Simulation summary

Formula, Space group, System, Method, Remark, Result
tetragonal ZrOS, P4/nmm, holes, r²SCAN with spin–orbit coupling, -, Seebeck coefficient α for a doping density of 1e+18/cm³ at 900 K 642 μV/K; Seebeck coefficient α for a doping density of 1e+19/cm³ at 900 K 450 μV/K; Seebeck coefficient α for a doping density of 1e+20/cm³ at 900 K 260 μV/K; Seebeck coefficient α for a doping density of 1e+21/cm³ at 900 K 104 μV/K
Ag2GeTeS2, "Imm2, #44", hole-type charge carriers, r²SCAN with spin–orbit coupling, "The undoped crystal's own electrons and holes change the coefficient by 10 μV/K or more up to 10¹⁸ per cm³ at 600 K and up to 10¹⁹ at 900 K, and the second set's often at heavier doping and lower temperature too. Those values, of which some even have their sign reversed, hang on the gap, and on giving electrons and holes the same relaxation time. r2SCAN usually makes a gap too narrow. HSE06 gives these bands a gap of 0.97 eV", Seebeck coefficient α for a doping density of 1e+18/cm³ at 900 K -150 μV/K; Seebeck coefficient α for a doping density of 1e+19/cm³ at 900 K 172 μV/K; Seebeck coefficient α for a doping density of 1e+20/cm³ at 900 K 241 μV/K; Seebeck coefficient α for a doping density of 1e+21/cm³ at 900 K 102 μV/K
zinc(II) oxide, "P3m1, #156", n-type carriers, HSE06 with spin–orbit coupling, -, Seebeck coefficient α for a doping density of 1e+18/cm³ at 900 K -460 μV/K; Seebeck coefficient α for a doping density of 1e+19/cm³ at 900 K -267 μV/K
lithium carbodiimide, "I4/mmm, #139", n-type carriers, HSE06 with spin–orbit coupling, -, Seebeck coefficient α for a doping density of 1e+18/cm³ at 900 K -631 μV/K; Seebeck coefficient α for a doping density of 1e+19/cm³ at 900 K -433 μV/K; Seebeck coefficient α for a doping density of 1e+20/cm³ at 900 K -242 μV/K; Seebeck coefficient α for a doping density of 1e+21/cm³ at 900 K -91 μV/K
Te2Se, "P6_3mc, #186", n-type carriers, HSE06 with spin–orbit coupling, -, Seebeck coefficient α for a doping density of 1e+18/cm³ at 900 K -77 μV/K; Seebeck coefficient α for a doping density of 1e+19/cm³ at 900 K -197 μV/K; Seebeck coefficient α for a doping density of 1e+20/cm³ at 900 K -180 μV/K; Seebeck coefficient α for a doping density of 1e+21/cm³ at 900 K -71 μV/K
LiHoO2, "P2_1/c, #14", hole-type charge carriers, hybrid DFT (HSE06), -, Seebeck coefficient α for a doping density of 1e+18/cm³ at 900 K 838 μV/K; Seebeck coefficient α for a doping density of 1e+19/cm³ at 900 K 640 μV/K; Seebeck coefficient α for a doping density of 1e+20/cm³ at 900 K 441 μV/K; Seebeck coefficient α for a doping density of 1e+21/cm³ at 900 K 242 μV/K
NiHf2S4, "Cm, #8", n-type carriers, r²SCAN with spin–orbit coupling, "The undoped crystal's own electrons and holes change the coefficient by 10 μV/K or more up to 10¹⁸ per cm³ at 300 K, up to 10¹⁹ at 600 K and up to 10²⁰ at 900 K, and the second set's often at heavier doping and lower temperature too. Those values hang on the gap, and on giving electrons and holes the same relaxation time. r2SCAN usually makes a gap too narrow. HSE06 gives these bands a gap of 0.88 eV", Seebeck coefficient α for a doping density of 1e+18/cm³ at 900 K -58 μV/K; Seebeck coefficient α for a doping density of 1e+19/cm³ at 900 K -94 μV/K; Seebeck coefficient α for a doping density of 1e+20/cm³ at 900 K -260 μV/K; Seebeck coefficient α for a doping density of 1e+21/cm³ at 900 K -154 μV/K
NiPt2Se6, "C2/m, #12", n-type carriers, HSE06 with spin–orbit coupling, -, Seebeck coefficient α for a doping density of 1e+18/cm³ at 900 K -90 μV/K; Seebeck coefficient α for a doping density of 1e+19/cm³ at 900 K -99 μV/K; Seebeck coefficient α for a doping density of 1e+20/cm³ at 900 K -164 μV/K; Seebeck coefficient α for a doping density of 1e+21/cm³ at 900 K -132 μV/K
GeSiSe3, C2/m, holes, HSE06 with spin–orbit coupling, -, Seebeck coefficient α for a doping density of 1e+18/cm³ at 900 K 665 μV/K; Seebeck coefficient α for a doping density of 1e+19/cm³ at 900 K 467 μV/K; Seebeck coefficient α for a doping density of 1e+20/cm³ at 900 K 269 μV/K; Seebeck coefficient α for a doping density of 1e+21/cm³ at 900 K 77 μV/K
Ca2AlF7, "Pnma, #62", n-type carriers, HSE06 with spin–orbit coupling, -, Seebeck coefficient α for a doping density of 1e+18/cm³ at 900 K -568 μV/K; Seebeck coefficient α for a doping density of 1e+19/cm³ at 900 K -371 μV/K; Seebeck coefficient α for a doping density of 1e+20/cm³ at 900 K -184 μV/K
CuAlSnS4, Imma, electrons, r²SCAN with spin–orbit coupling, "The undoped crystal's own electrons and holes change the coefficient by 10 μV/K or more up to 10¹⁹ per cm³ at 900 K, and the second set's often at heavier doping and lower temperature too. Those values hang on the gap, and on giving electrons and holes the same relaxation time. r2SCAN usually makes a gap too narrow. HSE06 gives these bands a gap of 1.46 eV", Seebeck coefficient α for a doping density of 1e+18/cm³ at 900 K -286 μV/K; Seebeck coefficient α for a doping density of 1e+19/cm³ at 900 K -424 μV/K; Seebeck coefficient α for a doping density of 1e+20/cm³ at 900 K -254 μV/K; Seebeck coefficient α for a doping density of 1e+21/cm³ at 900 K -87 μV/K
SrCa(CO3)2, "Pmc2_1, #26", n-type carriers, r²SCAN with spin–orbit coupling, -, Seebeck coefficient α for a doping density of 1e+18/cm³ at 900 K -701 μV/K; Seebeck coefficient α for a doping density of 1e+19/cm³ at 900 K -503 μV/K; Seebeck coefficient α for a doping density of 1e+20/cm³ at 900 K -309 μV/K; Seebeck coefficient α for a doping density of 1e+21/cm³ at 900 K -138 μV/K
monoclinic lithium metavanadate, -, hole-type charge carriers, HSE06 with spin–orbit coupling, "The holes are so heavy that they may hop rather than move in bands, which the calculation assumes", Seebeck coefficient α for a doping density of 1e+18/cm³ at 900 K 861 μV/K; Seebeck coefficient α for a doping density of 1e+19/cm³ at 900 K 663 μV/K; Seebeck coefficient α for a doping density of 1e+20/cm³ at 900 K 464 μV/K; Seebeck coefficient α for a doping density of 1e+21/cm³ at 900 K 266 μV/K
Cu3AsSe3S, "Cm, #8", n-type carriers, r²SCAN with spin–orbit coupling, "The undoped crystal's own electrons and holes change the coefficient by 10 μV/K or more up to 10²¹ per cm³ at 300 K, up to 10²¹ at 600 K and up to 10²¹ at 900 K, and the second set's often at heavier doping and lower temperature too. Those values, of which some even have their sign reversed, hang on the overlap, and on giving electrons and holes the same relaxation time. r2SCAN can close a real gap. HSE06 gives these bands no gap", Seebeck coefficient α for a doping density of 1e+18/cm³ at 900 K 47 μV/K; Seebeck coefficient α for a doping density of 1e+19/cm³ at 900 K 47 μV/K; Seebeck coefficient α for a doping density of 1e+20/cm³ at 900 K 44 μV/K; Seebeck coefficient α for a doping density of 1e+21/cm³ at 900 K 7 μV/K
Ag2Bi2O2SeS, "P4mm, #99", n-type carriers, r²SCAN with spin–orbit coupling, "The undoped crystal's own electrons and holes change the coefficient by 10 μV/K or more up to 10¹⁸ per cm³ at 600 K and up to 10¹⁹ at 900 K, and the second set's often at heavier doping and lower temperature too. Those values hang on the gap, and on giving electrons and holes the same relaxation time. r2SCAN usually makes a gap too narrow. HSE06 gives these bands a gap of 0.92 eV", Seebeck coefficient α for a doping density of 1e+18/cm³ at 900 K -198 μV/K; Seebeck coefficient α for a doping density of 1e+19/cm³ at 900 K -274 μV/K; Seebeck coefficient α for a doping density of 1e+20/cm³ at 900 K -144 μV/K
RbSc(SO4)2, "P-3m1, #164", n-type carriers, r²SCAN with spin–orbit coupling, -, Seebeck coefficient α for a doping density of 1e+18/cm³ at 900 K -727 μV/K; Seebeck coefficient α for a doping density of 1e+19/cm³ at 900 K -529 μV/K; Seebeck coefficient α for a doping density of 1e+20/cm³ at 900 K -334 μV/K; Seebeck coefficient α for a doping density of 1e+21/cm³ at 900 K -164 μV/K